DFT results

clean TiN(100), surface Ti atom (bonded to 5 N, and to 2 C of the adsorbate; 0.3 Å above the adsorbate-free surface's top heavy atom) beside intact adsorbed tricarbonyl(2,3-dimethylbutadiene)ruthenium, surface concentration Γ = 0.86 nm⁻² / PBEsol ΔSCF on r2SCAN+rVV10 geometries (remark: its lab check passed, but had no case like this; its calibration, in a metal, may not carry over) / Ti 2p3/2 binding energy (referenced to the Fermi level, calibrated to one measured line): 454.88 eV
bare C54-TiSi2(001), surface Ti atom (bonded to 8 Si, and to Cl and Ti of the adsorbate; level with the adsorbate-free surface's top heavy atom; one of 2 alike) beside reacted TiCl4 (split into Cl3Ti (on Si and Ti) and Cl (on Ti)), coverage 0.64 per nm² / RPBE ΔSCF on r2SCAN+rVV10 geometries (remark: its lab check passed, but had no case like this; the thin slab distorts; the surface is metastable, as it has a lower form; its calibration, in a metal, may not carry over; other products may be lower) / Ti 2p3/2 binding energy (referenced to the Fermi level, calibrated to one measured line): 453.97 eV
m-HfO2(010) with TiN(001) top and bottom electrodes and 3.7 additional O atoms per nm², Ti atom (bonded to 1 O at 2.00 Å and 5 N at 2.03 to 2.22 Å; in the electrode's outer plane) in a stack / PBEsol ΔSCF on r2SCAN geometries (remark: atoms' shifts narrowly missed their lab check; one small model of the interface) / Ti 2p3/2 binding energy relative to the Fermi level, calibrated to one measured line: 456.05 eV / XPS binding-energy shift of Ti 2p referenced to the average line in the electrode's interior: 0.62 eV / initial-state (IS) term of the Ti 2p core-level shift (CLS) with the mean line inside the electrode set to zero: 0.66 eV / final-state relaxation contribution to the Ti 2p binding-energy shift with respect to the average line inside the electrode: -0.04 eV